r2SCAN predicts that a (0001)-oriented C2 Ta1 Zr1 surface in No. 166 (top layer half a layer of Zr, then C) has a surface energy σ of 3.68 J/m². r2SCAN gives a (201)-oriented In1 Pt2 Pu2 surface in No. 127 (top layer Pt, then Pu) a surface energy σ of 1.04 J/m².